DFT results

With r2SCAN, we obtain for missing O atom with 2 H atoms added, near the boundary of amorphous Al2O3 on amorphous SiO2 (2.6 Å into the amorphous Al2O3 from interface 1) (remark: one site in one model; the passivant doesn't stay bonded at the defect; includes a wider rearrangement of the stack; the same calculation in HSE06 missed its lab check) a transition level above valence band of amorphous Al2O3 (+2/0) of 2.34 eV.